DFT results

BiBrCaMn (space group Pmm2, orthorhombic) / DFT (PBE) (remark: not the ground state; doubtful: it includes the strain energy of another functional's geometry) / energy of formation -0.5 eV per atom